DFT results

compound  space group  case  experiment  method  remark  result
ZrCo6Ge4Si2  P-6m2  +2% biaxial strain in the (0001) plane  -  DFT-PBEsol  -  density of states N(E) averaged over approximately E$_{F}$ ± 0.4 eV 0.712 states/eV per atom; strain energy 10.81 meV/atom; avg. in-plane stress (+ = tension) 6.802 GPa
CsBrCl$_{2}$  No. 194  (0001) plane strained biaxially by +1%  -  vdW-DF  doubtful  directionally averaged hole effective mass (harmonic mean) 2.419 mₑ
MoO$_{2}$  No. 160  -  -  vdW-DF-cx  -  modulus of rigidity (Hill average) 56.05 GPa; polycrystalline Young's modulus (Hill) 142.1 GPa; elastic constant C$_{11}$ 495.0 GPa; elastic constant C$_{12}$ 177.2 GPa; elastic constant C$_{13}$ 11.56 GPa
C$_{12}$H$_{11}$Cl$_{3}$CoN$_{6}$  No. 2  P = 1 GPa  -  OFR2  -  calculated bandgap 1.67 eV
Ca$_{2}$ZrO$_{4}$  No. 139  -  -  DFT-HSE06  -  calculated bandgap 4.66 eV
FeNiF$_{6}$  No. 148  -  -  DFT-PBEsol  -  net magnetization 0.75 μB per atom
BiVCl$_{6}$  No. 148  -  -  DFT (LDA)  -  density of states N(E) averaged over approximately E$_{F}$ ± 0.2 eV 0.733 states/eV per atom; spin polarization near E$_{F}$ 100 %; largest single-site spin moment (m$_{max}$) 1.745 Bohr magnetons
chalcopyrite CuAlSe$_{2}$  No. 122  under uniaxial strain of -1% in the [001] direction  unstrained CuAlSe2 (chalcopyrite, I-42d): band gap 2.67 eV  r²SCAN0  doubtful: the differences between the cells may be largely numerical noise or rounding  calculated E$_{g}$ (direct) 3.277 eV
SnPt$_{2}$STe$_{4}$Se  No. 8  [001], [010] shear strain component = +4.5%  -  SG4  -  density of states N(E) averaged over approximately E$_{F}$ ± 0.2 eV 0.208 states/eV per atom
ordered Ga$_{0.875}$Al$_{0.125}$Te$_{0.125}$Se$_{0.875}$  No. 156  -  -  DFT-r2SCAN  -  calculated bandgap 1.09 eV
ordered Si$_{0.5}$Ge$_{0.5}$S$_{2}$  No. 164  -  -  DFT-HSE06  -  calculated bandgap 1.32 eV
SnSi$_{5}$  No. 21  -  -  DFT-HSE06  -  calculated bandgap 0.89 eV
MoCo$_{2}$Ni  No. 119  -  -  SevenNet-l3i5 (machine-learned potential)  -  elastic constant C$_{44}$ 149.3 GPa; ν$_{H}$ 0.345; polycrystalline longitudinal sound velocity 6.453 km s⁻¹; v$_{t}$ (polycrystal) 3.136 km s⁻¹; θ$_{D}$ from elastic constants 461.1 K
1T'-TaTe2  C2/m  at 1.5 GPa  -  DFT (LDA)  -  density of states N(E) averaged over approximately E$_{F}$ ± 0.2 eV 0.379 states/eV per atom
VInSbF6  P3  spins up-up-down  -  rev-vdW-DF2  -  largest single-site spin moment (m$_{max}$) 2.588 Bohr magnetons; E − E(FM start) -0.243 meV per V atom
Sc$_{2}$Pd$_{6}$B  No. 225  -  -  PET-MAD-S 1.6 (machine-learned potential)  -  polycrystalline longitudinal sound velocity 4.561 km s⁻¹; v$_{t}$ (polycrystal) 2.150 km s⁻¹; θ$_{D}$ from elastic constants 291.7 K
WIr2Co  Ama2  -  -  rMS-RPBEl  -  volume per atom 13.4 Å³/atom
TaNi$_{4}$Al$_{5}$  No. 123  -  -  LAK  -  calculated bandgap 0.00 eV
ordered Na$_{0.5}$Li$_{0.5}$Sn$_{2}$Cl$_{5}$  No. 97  -  -  DFT-r2SCAN  doubtful  directionally averaged hole effective mass (harmonic mean) 1.150 mₑ
FePdSb  No. 129  up-up-down-down magnetic structure  -  DFT-PBEsol  -  density of states N(E) averaged over approximately E$_{F}$ ± 0.4 eV 0.803 states/eV per atom; largest single-site spin moment (m$_{max}$) 2.361 Bohr magnetons; total energy with respect to the ferromagnetically initialised state 38.03 meV per Fe atom
AuSnSb  No. 5  -  -  DFT-HSE06  -  density of states N(E) averaged over approximately E$_{F}$ ± 0.2 eV 0.034 states/eV per atom
Cd4Se2STe  P1  P1 order with 60% unlike pairs  -  DFT-r2SCAN  -  configurational energy (Cm ordering taken as zero) -3.858 meV/atom
ordered GeS$_{0.25}$Se$_{0.75}$  No. 6  uniaxial ε_[010] = +2%, ε$_{⊥}$ = 0  -  DFT (LDA)  doubtful: it relaxed to a cell whose proportions differ from the given one's by over 8%  directionally averaged hole effective mass (harmonic mean) 0.393 mₑ; strain energy 2.734 meV/atom; tension-positive uniaxial stress 1.978 GPa
TaNbPtCo$_{3}$  No. 160  -  -  DFT (LDA)  -  density of states N(E) averaged over approximately E$_{F}$ ± 0.2 eV 1.418 states/eV per atom
BaPdO$_{3}$  No. 186  -  -  AM05  doubtful  directionally averaged hole effective mass (harmonic mean) 3.153 mₑ
ordered Rb$_{2}$Se$_{0.25}$S$_{0.25}$Te$_{0.5}$  No. 10  -  -  r²SCAN+rVV10  -  average electron effective mass 0.32 mₑ
YPt$_{2}$B$_{2}$C  No. 139  under uniaxial strain of -2% in the [001] direction  -  r²SCAN+SOC  -  volume per atom 12.7 Å³/atom
Mg2ZrCu  P4/mmm  -  -  HSE12s  doubtful: it includes the strain energy of another functional's geometry  energy relative to the I4/mmm phase 62.30 meV/atom
MnAl$_{2}$TiO$_{6}$  No. 146  -  -  DFT-PBEsol  not the ground state  ΔH$_{f}$ -2.71 eV/atom
Sr$_{2}$FeWO$_{6}$  No. 225  antiferromagnetic order between adjacent (001) planes  -  DFT-HSE06  -  calculated bandgap 0.00 eV
In3Al3As4P2  Cm  at 2 GPa  -  GW (G0W0@r²SCAN)  -  calculated E$_{g}$ (direct) 1.864 eV
Co$_{6}$HfTiNbSi$_{6}$  No. 42  -  -  DFT-HSE06  -  calculated bandgap 0.00 eV